Computed values

Within r2SCAN, orthorhombic Ca2PtO4 (Pbam) is found to have a highest phonon frequency ω_max of 630 cm⁻¹, a highest zone-center longitudinal optical phonon frequency of 630 cm⁻¹, an average phonon wavenumber of 347 cm⁻¹, a θD (from mean phonon frequency) of 666 K, a widest phononic band gap of 0 cm⁻¹ and a zero-point vibrational energy (ZPVE) of 64.5 meV/atom.
c-BN was studied in r2SCAN, where its mean coefficient of linear thermal expansion at 1300 K equals 5.8 ×10⁻⁶ K⁻¹.
monoclinic Sr3La(CN2)2F5 (Cm) was studied in r2SCAN (remark: signs depend on the cell's orientation), where its second-harmonic generation coefficient d12 equals 1.87 pm/V, its second-harmonic generation coefficient d32 equals 1.66 pm/V, its second-harmonic generation coefficient d33 equals -0.97 pm/V, its second-harmonic generation coefficient d13 equals -0.70 pm/V, its second-harmonic generation coefficient d11 equals 0.57 pm/V and its second-harmonic generation coefficient d31 equals 0.41 pm/V.
Holes in monoclinic RbTaO3 (C2/m) was studied in r2SCAN + spin-orbit coupling (remark: The holes are so heavy that they may hop rather than move in bands, which the calculation assumes), where its maximum power factor divided by relaxation time at 300 K equals 4.9 ×10¹⁰ W/(m K² s), its maximum power factor divided by relaxation time at 600 K equals 5.1 ×10¹⁰ W/(m K² s) and its maximum power factor divided by relaxation time at 900 K equals 6.3 ×10¹⁰ W/(m K² s).
Within r2SCAN+rVV10, rhombohedral NaSmSe2 (R-3m) is found to have a single-axis rms displacement u_rms (Na, 0 K) of 0.073 Å, a single-axis rms displacement u_rms (Sm, 0 K) of 0.036 Å and a single-axis rms displacement u_rms (Se, 0 K) of 0.043 Å.
Within r2SCAN and r2SCAN+rVV10, orthorhombic Re2O5(SO4)2 (Pba2) is found to have a total (electronic + ionic) dielectric constant of 9.
Holes in PbZrO3 (Pba2) was studied in HSE06 + spin-orbit coupling, where its S (900 K, doping 1e+18 cm⁻³) equals 707 μV K⁻¹, its S (900 K, doping 1e+19 cm⁻³) equals 509 μV K⁻¹, its S (900 K, doping 1e+20 cm⁻³) equals 313 μV K⁻¹ and its S (900 K, doping 1e+21 cm⁻³) equals 131 μV K⁻¹.
Within r2SCAN, tetragonal Ca8P5Cl (I-4) (absolute temperature 600 K) is found to have an a-axis lattice thermal conductivity of 1.1 W/m·K, a κ_lat (b axis) of 1.1 W/m·K and a lattice thermal conductivity along [001] of 1.3 W/m·K.
eta carbide (Fe2C) was studied in r2SCAN, where its vib. free energy (50 K) equals 63 meV/atom, its vib. free energy (100 K) equals 62 meV/atom, its vib. free energy (200 K) equals 53 meV/atom, its vib. free energy (298 K) equals 36 meV/atom, its vib. free energy (600 K) equals -53 meV/atom and its vib. free energy (1000 K) equals -226 meV/atom.
rhombohedral Ba6SrZr(BO3)6 (R-3) (absolute temperature 300 K) was studied in r2SCAN, where its frequency below which phonons contribute 50% of κL in 100 nm grains equals 43 cm⁻¹ and its frequency below which phonons contribute 90% of κL in 100 nm grains equals 147 cm⁻¹.
cubic CdZn7Se8 (F-43m) was studied in r2SCAN, where its hole effective mass in the Fröhlich model equals 0.70 m_0 and its electron Fröhlich mass equals 0.12 m_0.
Within HSE06 + spin-orbit coupling, electrons in the conduction band of orthorhombic Ba(H2PO2)2 (Ccce) is found to have a S (900 K, doping 1e+18 cm⁻³) of -623 μV K⁻¹, a S (900 K, doping 1e+19 cm⁻³) of -426 μV K⁻¹, a S (900 K, doping 1e+20 cm⁻³) of -238 μV K⁻¹ and a S (900 K, doping 1e+21 cm⁻³) of -107 μV K⁻¹.